Calculations on Cu on Ga's site at the As core of the perfect 60° dislocation in gallium(III) arsenide (space group F-43m, #216) (Burgers vector 1/2⟨110⟩, line along ⟨110⟩, glide plane (111), core structure: glide set, with a 5/7 ring and a single period, one defect per 16.0 Å of line) with DFT (r2SCAN) yield a distance from Cu to its nearest atom (at the core, charge 0) of 2.36 Å, a Löwdin charge of Cu (at the core, charge 0) of 0.73 e, a distance of its best site from the core's centre (charge 0) of 2.8 Å and an excess Voronoi volume of its best site in the clean core (charge 0) of 0.4 %.